Compound  Space group  Functional  Result
Rb3ReO5  P-1  r2SCAN, of the electrons alone, at long wavelengths  refraction index 1.625; optical anisotropy Δn 0.058
Sn3Se2S  Pnma  r2SCAN+rVV10  atomic volume 26.4 Å^3/atom